First-principles data

Within PBE+D3(BJ), a sheet of BiSbTe3 [R3m] (1 layer) is found to have an electron affinity χ of 4.28 eV.
A sheet of Hf2ZrS6 [R-3] (1 layer) was studied in LDA, where its electron affinity χ equals 5.40 eV.
monoclinic Zn2HgCdS4(010) surface [Cm] (film thickness 9.9 Å) was studied in r²SCAN, where its electron affinity χ equals 4.07 eV.
Within HSE06@PBE, orthorhombic SiGe(001) surface [Pmma] (11.0 Å layer with hydrogen surface passivation) is found to have an electron affinity χ of 3.36 eV.
monoclinic Ga2Ge2O7(001) surface [C2/c] (film thickness 13.9 Å) was studied in PW91, where its electron affinity χ equals 4.72 eV.
Within PBE, a sheet of SnPb3Te2Se2 (remark: doubtful) is found to have an electron affinity χ of 3.24 eV.
Within LDA, rhombohedral BeK4PAs(11-20) surface [R3m] (film thickness 8.5 Å) is found to have an electron affinity χ of 2.25 eV.
trigonal platinum ditelluride(10-10) surface [P-3m1] (film thickness 3.5 Å) was studied in PBE+D3(BJ)-ATM, where its electron affinity χ equals 4.23 eV.
wurtzite indium antimonide(10-10) surface (film thickness 16.1 Å) was studied in HSE06, where its electron affinity χ equals 4.05 eV. In experiments on InSb (zincblende, F-43m), the electron affinity is 4.69 eV (300 K).
Within PBEsol, rhombohedral CdMgTe2(11-20) surface [R3m] (film thickness 4.6 Å) is found to have an electron affinity χ of 3.29 eV.
chalcopyrite copper gallium diselenide(110) surface (film thickness 4.0 Å) was studied in PBE, where its electron affinity χ equals 3.77 eV. When CuGaSe2 (I-42d) is measured, the electron affinity is 4 eV.
Within r²SCAN, a sheet of Sb2Te3 is found to have an electron affinity χ of 4.29 eV.